{"formula": "InB5P2Sb4", "sg": "P3m1, #156", "xc": "DFT (r2SCAN)", "E_form [eV/atom]": 0.22}
{"formula": "NaMnBi", "sg": "P4/nmm", "case": "-1.5% biaxial strain in the (110) plane", "xc": "DFT (PBE)", "mean atomic volume [Å^3/atom]": 25.2}